Simulation summary

[LAK on r2SCAN geometries] InGaZnO4 in the amorphous phase, In atom (bonded to 5 O; to 6 O without the defect; 2.45 Å from the defect) at an O vacancy (charge +2; the missing O was bonded to 2 In, 1 Ga and 1 Zn; nearest metals In at 2.3 Å, Zn at 2.4 Å, In at 2.5 Å, Ga at 2.8 Å and Zn at 3.3 Å) (remark: such values missed their lab check, which had only other elements; a learned potential made the glass): indium-115 quadrupolar coupling C_Q = 232 MHz